Q: What does r2SCAN meta-GGA give for MnAu4 in Immm?
A: The nearest neighbours (Au–Au) is 2.77 Å and the nearest neighbours (Mn–Au) is 2.80 Å.

Task: estimate the r2SCAN meta-GGA result for tetragonal InZn4Ag3Ca2 in P-4m2, no. 115.
Answer: nearest neighbours (Ag–Zn) 2.53 Å, nearest neighbours (Zn–In) 2.72 Å and nearest neighbours (Ca–Zn) 3.22 Å

Task: estimate the r2SCAN+rVV10 result for tetragonal Bi2Sr4Sb in I-42d, no. 122.
Answer: nearest neighbours (Sr–Sb) 3.34 Å and nearest neighbours (Sr–Bi) 3.37 Å

Task: estimate the r2SCAN+rVV10 result for antifluorite K2Se.
Answer: nearest neighbours (K–Se) 3.30 Å

Q: What does r2SCAN meta-GGA give for trigonal Ag2CaS2 in P-3m1, no. 164?
A: The nearest neighbours (Ag–S) is 2.64 Å and the nearest neighbours (Ca–S) is 2.86 Å.

Q: What does r2SCAN+rVV10 give for triclinic CuAgI2Br6 in P-1, no. 2?
A: The nearest neighbours (Cu–Br) is 2.42 Å, the nearest neighbours (Ag–Br) is 2.59 Å and the nearest neighbours (I–Br) is 2.65 Å.

Q: What does r2SCAN meta-GGA give for orthorhombic Ga3V12As in Pmmm, no. 47?
A: The nearest neighbours (V–V) is 2.31 Å, the nearest neighbours (V–As) is 2.63 Å and the nearest neighbours (V–Ga) is 2.65 Å.

Q: What does r2SCAN+rVV10 give for KGdPo2 in R-3m?
A: The nearest neighbours (Gd–Po) is 3.20 Å and the nearest neighbours (K–Po) is 3.55 Å.

Q: What does r2SCAN meta-GGA give for cubic Mg3Ce in Fm-3m, no. 225?
A: The nearest neighbours (Ce–Mg) is 3.22 Å and the nearest neighbours (Mg–Mg) is 3.22 Å.

Q: What does r2SCAN+rVV10 give for tetragonal K4GeBr6 in P4/mnc, no. 128?
A: The nearest neighbours (Ge–Br) is 2.76 Å and the nearest neighbours (K–Br) is 3.30 Å.

Q: What does r2SCAN meta-GGA give for CuZn2In in P21/m?
A: The nearest neighbours (Cu–Zn) is 2.51 Å and the nearest neighbours (Cu–In) is 2.58 Å.

Task: estimate the r2SCAN+U result for orthorhombic NiCu2TeO6 in I212121, no. 24.
Answer: nearest neighbours (Cu–O) 1.91 Å, nearest neighbours (Te–O) 1.92 Å and nearest neighbours (Ni–O) 2.01 Å

Q: What does r2SCAN meta-GGA give for hexagonal Ag3Mg6Sr2 in P-62m, no. 189?
A: The nearest neighbours (Mg–Ag) is 2.75 Å and the nearest neighbours (Sr–Ag) is 3.50 Å.

Task: estimate the r2SCAN meta-GGA result for monoclinic SnNa4Si2Se6 in C2, no. 5.
Answer: nearest neighbours (Si–Se) 2.28 Å, nearest neighbours (Na–Se) 2.96 Å and nearest neighbours (Sn–Se) 3.03 Å

Task: estimate the r2SCAN+rVV10 result for orthorhombic RhFr2O3 in Cmcm, no. 63.
Answer: nearest neighbours (Rh–O) 1.76 Å and nearest neighbours (Fr–O) 3.01 Å

Q: What does r2SCAN meta-GGA give for monoclinic Ru2La2CP2 in C2/m, no. 12?
A: The nearest neighbours (Ru–C) is 1.90 Å, the nearest neighbours (Ru–P) is 2.35 Å and the nearest neighbours (La–C) is 2.77 Å.